Calculated properties

* ScCu2Si2 (#139), V(Sc)^{×}, 25-site supercell, all Δμ = 0 relative to the elemental phases: PET-OMat-S (machine-learned potential) formation energy 3.50 eV
* Y3CuAl3Si2 (#157), Sn(Al), 1 out of 9: GGA-PBEsol density of states within about 0.4 eV of the Fermi level 0.401 states/eV per atom
* Sr2FeNbO6 (#14), (0 1 0) slab, slab thickness = 11.1 Å: HISS (remark: not the ground state) calculated band gap 3.70 eV [lab value: bulk Sr2FeNbO6 (cubic double perovskite, Fm-3m): band gap = 2.06 eV]
* BaCF (C2/m), P substituting for C, 1 in 8: vdW-DF-cx net spin moment of the cell 1 μB, largest spin moment on one atom 0.184 μB
* L12 Fe3Ga: PBEsol+DMFT largest lasting moment of a d shell in the paramagnet 1.764 μB, largest instantaneous moment of a d shell 2.317 μB
* Ga5AlP6 (Pmm2), neutral P vacancy (site 3 of 4), 24-atom cell: LDA (remark: doubtful) calculated widest gap near the Fermi level 0.470 eV
* NbMoSe2Te2 (#187), Ta(Nb), 1 out of 4: rev-vdW-DF2 (remark: doubtful: the cells may differ in a second way, such as a distortion that only some of them made, so their differences needn't come from the stated change) substitution energy 0.17 eV
* Na4UO5 (#87), Na(i)^{×}, 40-site supercell, all Δμ = 0 relative to the elemental phases: MS-PBEl (remark: doubtful: it includes the strain energy of another functional's geometry) formation energy 0.92 eV